Relaxed structures from a DFT study of C on P's site next to a vacancy of P in InP (F-43m)

They can include metastable forms, forms that only their symmetry keeps from distorting, and reference structures, such as a clean host or a free molecule. Many lattices were held, and may come from another functional. Learned potentials proposed many of the starting structures, and made any amorphous part.

A supercell with the defect (1 C, 32 In and 30 P atoms), relaxed in r2SCAN:
63
Lattice="0 0 11.8134 0 11.8135 0 -11.8135 0 0" pbc="T T T"
In -5.903 0.02 0.021
In -8.904 2.991 0.019
In -5.916 5.931 0.014
In -8.894 8.832 0.003
In -2.973 8.901 0
In -0.012 11.785 0.044
In -0.306 5.825 0.236
P -10.36 1.472 1.522
P -7.371 4.421 1.485
P -10.395 7.341 1.477
P -4.394 7.369 1.473
P -7.378 10.314 1.481
P -1.488 10.353 1.533
P -4.349 1.455 1.551
In -2.718 5.815 2.676
In -8.878 5.892 2.934
In -5.858 2.976 2.961
In -11.78 8.88 2.975
In -5.859 8.861 2.965
In -8.832 11.795 2.979
In -2.728 0.146 3.147
In -11.745 2.502 3.41
P -4.243 4.413 4.323
P -7.352 1.491 4.436
P -10.368 4.396 4.429
P -1.47 7.35 4.374
P -7.373 7.364 4.422
P -4.377 10.382 4.411
C -1.473 1.418 4.489
P -10.361 10.385 4.472
In -2.758 2.781 5.714
In -0.178 0.116 5.811
In -5.823 5.861 5.827
In -8.851 2.944 5.931
In -0.031 5.896 5.908
In -2.963 8.839 5.868
In -8.871 8.862 5.902
In -5.88 11.808 5.912
P -4.379 1.508 7.327
P -1.492 4.377 7.342
P -10.379 1.471 7.365
P -7.383 4.457 7.374
P -10.349 7.371 7.382
P -4.432 7.37 7.363
P -7.388 10.342 7.381
P -1.485 10.335 7.36
In -8.88 0.013 8.85
In -2.974 0.004 8.832
In -5.91 2.94 8.813
In -2.929 5.907 8.819
In -5.917 8.856 8.844
In -11.796 2.992 8.86
In -8.919 5.898 8.905
In -0.006 8.86 8.863
P -1.448 1.48 10.346
P -4.449 4.462 10.31
P -7.396 7.379 10.335
P -10.343 10.341 10.346
P -4.45 10.359 10.327
P -7.398 1.5 10.352
P -1.496 7.382 10.356
P -10.464 4.482 10.458
In -3.081 2.869 11.694

A supercell with the defect (1 C, 32 In and 30 P atoms), relaxed in HSE06:
63
Lattice="0 0 11.8134 0 11.8135 0 -11.8135 0 0" pbc="T T T"
In -5.905 0.019 0.023
In -8.905 2.991 0.02
In -5.918 5.931 0.015
In -8.895 8.832 0.004
In -0.011 11.784 0.046
In -0.305 5.837 0.234
P -10.359 1.471 1.524
P -7.373 4.421 1.485
P -10.393 7.343 1.481
P -4.397 7.373 1.469
P -7.38 10.315 1.481
P -1.488 10.353 1.532
P -4.352 1.454 1.553
In -2.724 5.83 2.685
In -8.879 5.889 2.938
In -5.858 2.979 2.962
In -11.779 8.881 2.977
In -5.861 8.862 2.965
In -8.831 11.793 2.98
In -2.722 0.147 3.15
In -11.739 2.496 3.415
P -4.243 4.414 4.323
P -7.352 1.491 4.435
P -10.365 4.391 4.434
P -7.373 7.364 4.422
P -1.465 7.352 4.379
P -4.376 10.381 4.409
C -1.469 1.42 4.487
P -10.361 10.387 4.472
In -2.755 2.778 5.71
In -0.181 0.117 5.812
In -5.823 5.86 5.829
In -8.849 2.941 5.934
In -0.026 5.893 5.911
In -2.962 8.839 5.869
In -8.87 8.862 5.901
In -5.878 11.807 5.911
P -4.378 1.508 7.325
P -1.492 4.377 7.341
P -10.38 1.471 7.365
P -7.382 4.456 7.374
P -10.346 7.372 7.383
P -4.432 7.371 7.363
P -7.388 10.344 7.38
P -1.486 10.335 7.359
In -2.974 0.001 8.83
In -5.911 2.938 8.81
In -2.928 5.906 8.818
In -5.917 8.857 8.844
In -8.88 0.013 8.85
In -11.794 2.995 8.86
In -8.916 5.896 8.907
In -0.006 8.862 8.86
P -1.445 1.476 10.341
P -4.453 4.464 10.306
P -7.396 7.38 10.335
P -10.343 10.341 10.345
P -4.451 10.361 10.327
P -7.399 1.501 10.352
P -1.5 7.386 10.351
P -10.465 4.483 10.46
In -3.103 2.842 11.67
In -2.974 8.902 11.812

A supercell with the defect (1 C, 32 In and 30 P atoms), relaxed in PBEsol:
63
Lattice="0 0 11.8134 0 11.8135 0 -11.8135 0 0" pbc="T T T"
In -5.898 0.024 0.025
In -8.905 2.99 0.018
In -5.919 5.93 0.012
In -8.894 8.834 0.002
In -2.974 8.9 -0.001
In -0.013 11.786 0.045
In -0.297 5.836 0.213
P -10.355 1.467 1.524
P -7.37 4.417 1.485
P -10.395 7.34 1.475
P -4.401 7.373 1.472
P -7.379 10.317 1.481
P -1.49 10.352 1.533
P -4.342 1.457 1.55
In -2.739 5.826 2.691
In -8.88 5.884 2.933
In -5.854 2.973 2.96
In -11.779 8.88 2.973
In -5.867 8.863 2.969
In -8.83 11.793 2.983
In -2.725 0.147 3.148
In -11.735 2.487 3.421
P -4.246 4.411 4.331
P -7.349 1.49 4.436
P -10.365 4.391 4.435
P -7.377 7.36 4.422
P -1.468 7.351 4.375
P -4.377 10.382 4.409
C -1.473 1.415 4.491
P -10.364 10.386 4.472
In -2.756 2.775 5.713
In -0.18 0.117 5.811
In -5.827 5.861 5.83
In -8.848 2.94 5.933
In -0.031 5.89 5.909
In -2.965 8.839 5.869
In -8.873 8.861 5.899
In -5.879 11.805 5.913
P -4.377 1.507 7.326
P -1.495 4.373 7.341
P -10.38 1.469 7.362
P -7.381 4.454 7.375
P -10.348 7.369 7.381
P -4.433 7.371 7.362
P -7.39 10.341 7.379
P -1.489 10.34 7.358
In -8.881 0.012 8.85
In -2.972 0.01 8.839
In -5.91 2.934 8.816
In -2.932 5.905 8.818
In -5.917 8.858 8.843
In -11.794 2.991 8.859
In -8.914 5.897 8.902
In -0.005 8.865 8.854
P -1.446 1.484 10.347
P -4.454 4.463 10.305
P -7.396 7.381 10.334
P -1.498 7.388 10.346
P -10.345 10.341 10.345
P -4.45 10.361 10.328
P -7.399 1.496 10.354
P -10.46 4.483 10.451
In -3.07 2.889 11.702

A supercell with the defect (1 C, 32 In and 30 P atoms), relaxed in RPBE:
63
Lattice="0 0 11.8134 0 11.8135 0 -11.8135 0 0" pbc="T T T"
In -5.865 0.047 0.028
In -8.892 2.986 0.018
In -8.905 8.827 0.002
In -2.963 8.893 0.004
In -0.028 11.799 0.028
In -2.878 3.096 0.067
In -0.302 5.765 0.169
P -10.368 1.479 1.509
P -4.301 1.506 1.527
P -7.363 4.418 1.484
P -10.428 7.305 1.454
P -4.4 7.362 1.47
P -7.373 10.319 1.469
P -1.497 10.36 1.53
In -2.797 5.787 2.724
In -8.887 5.883 2.921
In -5.858 2.954 2.955
In -11.795 8.867 2.953
In -5.87 8.861 2.968
In -8.846 11.789 2.966
In -2.748 0.16 3.135
In -11.768 2.517 3.383
P -7.359 1.477 4.428
P -10.37 4.394 4.421
P -4.277 4.393 4.361
P -1.477 7.326 4.361
P -7.387 7.359 4.415
P -4.378 10.381 4.403
C -1.484 1.422 4.481
P -10.376 10.373 4.457
In -2.756 2.778 5.727
In -0.184 0.113 5.796
In -5.848 5.868 5.842
In -8.849 2.939 5.927
In -0.033 5.881 5.907
In -2.965 8.84 5.866
In -8.878 8.864 5.893
In -5.881 11.803 5.913
P -10.378 1.454 7.35
P -4.376 1.504 7.33
P -1.496 4.373 7.349
P -7.373 4.44 7.388
P -10.351 7.367 7.372
P -4.438 7.374 7.361
P -7.393 10.339 7.378
P -1.493 10.346 7.366
In -5.878 2.935 8.843
In -2.95 5.898 8.823
In -5.917 8.862 8.847
In -8.878 0.013 8.851
In -2.967 0.033 8.868
In -11.794 2.966 8.853
In -8.908 5.9 8.892
In -0.004 8.861 8.852
P -4.414 4.442 10.343
P -7.398 7.381 10.334
P -1.497 7.373 10.347
P -10.349 10.342 10.345
P -4.442 10.355 10.335
P -7.39 1.493 10.355
P -1.467 1.529 10.383
P -10.441 4.463 10.428
In -5.911 5.919 11.807
